DFT (PBEsol) gives In2TeS [Pmn21] a formation energy per atom of -0.37 eV atom⁻¹.

DFT (LDA) predicts that a sheet of Ge2MnTe4 [R3m] (1 layer) (remark: doubtful: it includes the strain energy of another functional's geometry) has a formation energy per atom of 0.01 eV atom⁻¹.

DFT (LDA) gives Hf4ZrN5 (hafnium zirconium nitride) [I4/mmm] (remark: doubtful: it includes the strain energy of another functional's geometry) a formation energy per atom of -2.41 eV atom⁻¹.

PET-OMat-S (machine-learned potential) predicts that K3P (potassium phosphide) [P63/mmc] has a formation energy per atom of -0.23 eV atom⁻¹.